Computed values

formula  symmetry  case  functional  remark  result
Cs2NpS2Cl2  No. 139  recoil-free γ-ray resonance absorption by neptunium-237  r2SCAN+rVV10  -  neptunium isomer shift referenced to NpAl2 -3 mm/s
Pt9Ga3B4  No. 190  -  DFT-r2SCAN  -  unscreened Drude plasma frequency ħω_p 3.76 eV; lowest principal unscreened plasma frequency 2.52 eV; lowest plasmon energy ħω_pl 20.89 eV; solar absorptance of an opaque sample 46 %; luminous transmittance of a 10 nm thick film 23 %; width of the hyperbolic frequency range 0.00 eV
SrLaAuIn  No. 216  -  DFT-r2SCAN  metallic, and in good metals electrons carry most of the heat  bulk/shear modulus ratio 3.13; longitudinal speed of sound 3.02 km s⁻¹; shear wave velocity 1.43 km s⁻¹; average acoustic velocity 1.61 km s⁻¹; Debye temperature 155 K; minimum lattice thermal conductivity 0.34 W/m·K
Hf3Ga3Al2  No. 63  -  DFT-r2SCAN  -  number of 3p electrons per aluminum atom in filled states 2.2; occupied Al 3p band centre relative to EF -3.88 eV